Calculated properties

1. Sr2OI2 (Ibam, orthorhombic): DFT (PBE) longest center-to-vertex distance in the Sr coordination polyhedron 2.396 angstrom
2. ordered Hf0.5Zr0.25Ti0.25O2 (I-42m, tetragonal): DFT (LDA) (remark: doubtful: it includes the strain energy of another functional's geometry) formation energy per atom -3.74 eV/atom